Calculated properties

## bare Mo(110), C atom (in C4H10Al; bonded to 3 H and C; 3.9 Å above the adsorbate-free surface's top heavy atom) of reacted AlEt3 (split into C4H10Al (on Mo) and C2H5 (on Mo)), coverage 0.89 per nm²
r²SCAN ΔSCF on r²SCAN+rVV10 geometries results
remark: its lab check passed, but had no case like this; other products may be lower
Fermi-referenced C 1s XPS binding energy calibrated to a single measured peak: 284.47 eV

## fluorinated β-Ga2O3(010), with 2.9 terminal F and 8.7 bridging F per nm², band of the antisymmetric Ga-F stretch of F bonded to two Ga (mixed with the skeletal bend at Ga bonded to two F and three O; 4 modes per cell), 1.4 nm² supercell
GGA-PBEsol results
remark: not checked against measurements
integrated IR absorption intensity per cell, polarised along the surface normal: 54 km/mol

## perovskite-type CaTiO3 incorporating 1 Ga on the Ti sublattice and 1 H in the interstices per 8 formula units, zero-stress geometry in P1, lowest-energy atomic arrangement found, axes chosen so that apc ≤ bpc ≤ cpc
LDA results
remark: not checked against measurements; includes local shifts around the defects
average polar displacement of Ti along a: 0.015 Å
mean polar displacement Δ_Ti along b: 0.019 Å
average Ti polar off-centering along c: 0.033 Å

## Sc/Mo co-doped tetragonal ZrO2 (P42/nmc) with 6.25% Sc and 3.12% Mo on the cation sites, σ = 0, single SQS configuration, Zr29Sc2MoO64
r²SCAN+rVV10 results
density ρ: 5.972 g/cm³
effective infrared-active mode frequency: 225 1/cm

## single N-for-O substitution in an amorphous oxide with cation composition In:Ga:Zn = 1:4:1, in place of an O atom that had three Ga nearest neighbors at 1.80, 1.81 and 2.03 Å
HISS results
remark: a learned potential made the glass; not checked against measurements, and a related check on crystals missed; a single hole may be bound too weakly; one site in one model; includes a lasting rearrangement of the glass
E_CBM - E(+/0): 1.02 eV
E(+/0) - E_VBM: 2.73 eV

## amorphous In-Ga-Zn oxide (In:Ga:Zn = 4:1:1), O atom (of a hydroxyl; neighbours In at 2.20 Å (which has 6 O), Zn at 2.23 Å (4 O), In at 2.33 Å (6 O); H at 0.974 Å; 0.97 Å from the defect) at interstitial H (charge +1; as a hydroxyl; nearest metals In at 2.6 Å, Zn at 2.6 Å, In at 2.7 Å, In at 2.8 Å and Ga at 3.2 Å), 1 eV broadening, energy scale calibrated to ZnO's measured peak
r²SCAN with half a core hole results
remark: not checked against measurements; a learned potential made the glass
σ_peak (O K-edge absorption, 1st of 3 peaks): 1.32 Mb
σ_peak (O K-edge, 2nd of 3 peaks): 0.97 Mb
oxygen K-edge X-ray absorption cross section at peak 3 of 3: 0.48 Mb

## reaction Ti(N(CH3)2)3(Cp)* + H* → Ti(N(CH3)2)3* + CpH* on Si-terminated C54-TiSi2(111)
rev-vdW-DF2 results
remark: this method puts whole depositions too far uphill
reaction energy with each species adsorbed separately: -0.08 eV

## Si(001)-(2×1):H surface with SB steps of the rebonded type, bare only at the reaction site, reaction GeH3SiH3(g) → GeH3* + SiH3* (dissociative adsorption) at two neighbouring rebonded atoms at a step's foot (bare Si and bare Si), surface cell area 4.73 nm²
transition-state theory on HSE06-D3(BJ)//r²SCAN+rVV10 results
remark: r2SCAN+rVV10 missed its lab check on barriers
log10 of the number of barrier crossings per second per free site from the gas at 1 Torr, 400 °C: 4.4
log10 of the number of barrier crossings per second per free site from the gas at 1 Torr, 600 °C: 3.7
log10 of the number of barrier crossings per second per free site from the gas at 1 Torr, 800 °C: 3.3
log10 of the number of barrier crossings per second per free site from the gas at 1 Torr, 1000 °C: 3.1
log10 of the rate constant in s⁻¹ from the adsorbed state at 400 °C: 11.0
log10 of the rate constant in s⁻¹ from the adsorbed state at 600 °C: 11.2

## Si-terminated bare CoSi2(111) surface (outermost trilayer Si-Co-Si), Si atom (bonded to O and 3 C) of intact adsorbed SiMe3(OH), adsorption density 0.91 nm⁻²
RPBE ΔSCF on r²SCAN+rVV10 geometries results
remark: its lab check passed, but had no case like this; the hole is probably overscreened in this small cell
Fermi-referenced Si 2p3/2 XPS binding energy calibrated to a single measured peak: 101.66 eV
XPS chemical shift of Si 2p3/2 from the substrate component: 2.16 eV

## H interstitial in 2:1:2 (In:Ga:Zn) amorphous In-Ga-Zn oxide, mean across sites
HSE06 (relaxed in HSE06) + transition-state theory with r²SCAN prefactors results
remark: a learned potential made the glass; not checked against measurements; only 4 of 28 sites gave a value; in r2SCAN it would probably ionise first at some sites; a larger cell would probably lower r2SCAN's barrier at most sites
log10 of the hop rate (s⁻¹) for the lowest-barrier jump of metal-bound H to form a hydroxyl, charge state -1, 100 °C: -6.6
log10 of the hop rate (s⁻¹) for the lowest-barrier jump of metal-bound H to form a hydroxyl, charge state -1, 250 °C: -0.9
log10 of the hop rate (s⁻¹) for the lowest-barrier jump of metal-bound H to form a hydroxyl, charge state -1, 400 °C: 2.3

## tin interstitial in amorphous InGaZnO4, q = +4 e, averaged over the simulation cells
r²SCAN results
remark: a learned potential made the glass
Bader net charge qB of Sn at the initial site of the migration path: 2.53 e
total spin moment at the initial state (IS) of the hop: 0 Bohr magnetons
distance between Sn and the closest neighboring atom in the initial configuration for migration: 1.96 Å
glass strain energy at the initial minimum of the migration path: 7.43 eV

## the gas-phase dissociative electron attachment e⁻ + 2-C4F8 → CF3CFCFCF2⁻ + F, parent molecule: (E)-octafluoro-2-butene
ωB97M-V//ωB97X-D3(BJ) results
remark: not checked against measurements
thermodynamic threshold energy at 0 K: 2.77 eV

## gaseous IrMe, name: methyliridium
ωB97X-D3(BJ) results
net atomic charge of iridium in the Hirshfeld scheme: 0.07 e
Hirshfeld partial charge on the methyl (Me) ligand: -0.07 e
Hirshfeld spin population on the Ir atom: 1.96
Hirshfeld spin population of the methyl group: 0.04

## clean TiN(100), reaction [C2H3O2]* + MoF6 → F* + [C2H3O2]MoF5* at a full inhibitor layer of acetic acid (bound by AcOH → C2H3O2* + ½ H2; 5.6 per nm²), less one molecule per cell,, 1.78 nm² surface unit cell
r²SCAN+rVV10 results
remark: not checked against measurements; other bonds change too
final-state energy with products adsorbed, relative to reactants at infinite separation: -1.98 eV

## V_O near the a-Al2O3/a-InGaZn4O7 interface, z = 5.2 Å into amorphous Al2O3, with z = 0 at interface 1
HISS results
remark: one site in one model; one charge is only metastable; a nearby site is lower; a lower state of another sort isn't counted; includes a wider rearrangement of the stack; a lower structure may be missing; the same calculation in HSE06 missed its lab check
Et − Ev (+2/0), a-InGaZn4O7: 4.69 eV

## Ru monomer at a triangular-microfacet B step of Ru(0001) with every third edge atom replaced by Ti
transition-state theory on PBEsol results
remark: the same calculation in r2SCAN+rVV10 missed its lab check on barriers; the adatom is metastable, as it's lower once it enters or rearranges the surface; functionals disagree on its spin; the added element's arrangement is assumed
hop-over (roll-over) step-descent rate per path at 25 °C: 3.4e-07 s⁻¹
hop-over (roll-over) step-descent rate per path at 100 °C: 0.0021 s⁻¹
hop-over (roll-over) step-descent rate per path at 250 °C: 44 s⁻¹
hop-over (roll-over) step-descent rate per path at 400 °C: 11000 s⁻¹

## reaction CH2C* → CH2* + C* on Mo/Si-terminated tetragonal MoSi2(110)
harmonic transition-state theory on r²SCAN+rVV10//rev-vdW-DF2 results
remark: the same calculation in rev-vdW-DF2 missed its lab check on barriers
log10(kf/s⁻¹) at 200 °C: -6.9
log10(kf/s⁻¹) at 300 °C: -3.4
log10(kf/s⁻¹) at 400 °C: -1.0
log10 of the reverse rate constant in s⁻¹ at 300 °C, per site at unit coverages: -1.3

## gas-phase reaction BMe2(OCH2CF3) → BMe2 + OCH2CF3
PBE0-D3(BJ) results
initial-state B-O bond length for the ligand that is lost: 1.371 Å
total Wiberg-Mayer bond index to the leaving ligand: 1.16
relaxed stretching force constant of the bond being broken: 582 N/m
QTAIM charge of the leaving ligand in the reactant: -0.81 e
non-ZPE-corrected dissociation energy to fragments in their unrelaxed geometries: 583 kJ/mol

## wurtzite AlN [P63mc], Ge on N's site, charge 0, spin 1/2, about C1 symmetry, nucleus: N with 4 Al at 1.88 to 1.91 Å, 3.14 Å from the atom with the most spin, mean of 2 alike
HSE results
p-orbital spin population in the atom's PAW sphere: 0.048 electrons

## C54 TiSi2(001) / 3 atomic planes of Ta-terminated rock-salt TaN(111) / bcc Mo(110) junction, stacked bottom to top, 6:14:16 surface unit cells, max. strain 2.5%, successive twists of 18° and 0° between close-packed directions, a < b < c setting
r²SCAN results
remark: an idealized interface
layer spacing where the lower TiSi2 slab meets TaN: 2.27 Å
smallest silicon-nitrogen distance between the lower TiSi2 and the TaN: 3.48 Å
smallest silicon-tantalum distance between the lower TiSi2 and the TaN: 2.47 Å
smallest titanium-nitrogen distance between the lower TiSi2 and the TaN: 3.72 Å
smallest titanium-tantalum distance between the lower TiSi2 and the TaN: 2.66 Å

## SrZrO3 in its perovskite form, epitaxial (001) film at -2% misfit strain, P21/m symmetry, apc ≤ bpc, single-domain state at 0 K, strain held fixed
r²SCAN+rVV10 with PBEsol's Born charges and ε∞ results
remark: not checked against measurements
average static dielectric constant: 32.3
zero-frequency dielectric constant for E ⊥ film plane: 41.2
static dielectric constant along a: 26.6
b-axis static k value: 28.9
static εr along c: 41.2

## appearance of F⁺ from gaseous PtF5 under electron impact (co-products: PtF4 + 2 e⁻)
PBE0-D3(BJ)//ωB97X-D3(BJ) results
remark: not checked against measurements
thermodynamic threshold energy at 0 K: 18.71 eV

## adsorbed atomic Cu on the Al-terminated surface of (110)-oriented C2/m CuAl, ideally truncated crystal, lowest-energy surface termination, cell angle beta of 125 degrees
r²SCAN + transition-state theory with r²SCAN vibrations results
remark: this method missed its lab check on pure metals' adatoms; its lowest form is Cu on Al's site plus Al adatom; this ideal face wouldn't be stable in equilibrium
log10 of the defect diffusion coefficient along [1-10] in cm²/s at 300 °C: -7.8
log₁₀ δD (surface mass transport, cm³/s, 100 °C, along [1-10], stoichiometric): -22.7
log₁₀ δD (surface mass transport, cm³/s, 300 °C, along [1-10], stoichiometric): -18.0
log₁₀ δD (surface mass transport, cm³/s, 400 °C, along [1-10], stoichiometric): -16.7

## the gas-phase dissociative ionization e⁻ + CoHF2 → CoHF + F⁺ + 2 e⁻
B2GP-PLYP-D3(BJ)//ωB97X-D3(BJ) results
remark: not checked against measurements; spin-contaminated
thermodynamic threshold energy at 0 K: 20.69 eV